Simulation summary

beta-InSe in P6₃/mmc was studied in the RPA on a reaction (on r2SCAN's orbitals), where its RPA reaction energy for release of solid Se equals 1.24 eV per Se atom. Within the RPA on a reaction (on r2SCAN's orbitals), ordered In₀.₅Ga₀.₅Se in Pm (reaction: release_Se) is found to have a RPA reaction energy for release of solid Se of 1.18 eV per Se atom.